DFT results

r2SCAN+SOC predicts that the neutral point defect V_{Au} in AuCu₅ in Cmmm (periodic cell with 36 atoms) has a mean density of states in a window of roughly ±0.4 eV centred on EF of 0.296 states/eV per atom.
r²SCAN gives YSi2 in P6/mmm a mean density of states in a window of roughly ±0.4 eV centred on EF of 0.506 states/eV per atom.
SG4 gives β-W a mean density of states in a window of roughly ±0.4 eV centred on EF of 0.429 states/eV per atom.
AM05 gives Ca₂InGaN₂ in P4mm (remark: doubtful) a mean density of states in a window of roughly ±0.4 eV centred on EF of 0.124 states/eV per atom.